Computed values

h-BN (P63/mmc, No. 194), Si(B) center; r2SCAN+rVV10; Q_Bader(Si), q = +1 3.21 e; Q_Bader(Si), q = 0 2.46 e; Q_Bader(Si), q = -1 2.28 e
aqueous-phase Si–O bond scission by H3PO4 + H3O⁺ in the SiO2 model cluster Si(OH)2F-OSiH3, 3 further explicit waters, etchant at 1 mol/L, its parts already together, associative path; PBE0-D3(BJ)/SMD//B3LYP-D4 (remark: this method missed its lab check; in ωB97M-V/SMD it lies below a neighboring minimum, so is no barrier from that side); relative Gibbs energy of TS2 (2 H transfers, 25 °C, separated reactants = 0) 50.7 kJ/mol; Gibbs free energy change from the isolated reactants to transition state 3 (silicon–oxygen bond scission) at 25 °C 59.3 kJ/mol
BPSG oxide with atomic ratios B/Si = 3/14 and P/Si = 2/14 (simulation cell Si28B6P4O75), reaction P=O + H2O → P(OH)-OH of one molecule with one P=O bond, at one 1.45 Å bond picked as typical, with the attacked P bonded to O at 1.45, O at 1.57, O at 1.57 and O at 1.58 Å, and the double bond's O to P at 1.45 Å, the 1st of 2 such, in the product; r2SCAN+rVV10 (remark: the glass is a bond-switching model); net Bader charge of the phosphorus atom under attack 3.76 e; Bader charge of the double-bond O -1.38 e; Bader charge q of the O from the incoming molecule -1.43 e; Bader charge on the transferred H atom 0.65 e
reaction Ti(N(CH3)2)2CpN* → Ti(N(CH3)2)2(Cp)* + N* on N/Ti-terminated TiN(100); optB88-vdW//rev-vdW-DF2 (remark: the same calculation in rev-vdW-DF2 missed its lab check; a much lower path may exist; DFT didn't follow the whole path); barrier height from the adsorbed reactant to the transition state 2.42 eV